Computed values

Within r²SCAN, a Zn atom (bonded to 4 O; 2.83 Å from the defect) at an O vacancy (charge 0; the missing O was bonded to 1 In and 3 Zn; nearest metals Zn at 1.6 Å, In at 1.7 Å, Zn at 1.8 Å, Zn at 2.8 Å and Zn at 3.3 Å) in amorphous InGaZnO4 (remark: such values missed their lab check; a learned potential made the glass; includes a lasting rearrangement of the glass) is found to have a nuclear quadrupole coupling constant C_Q of ⁶⁷Zn of -17.6 MHz and a quadrupolar asymmetry of 0.68.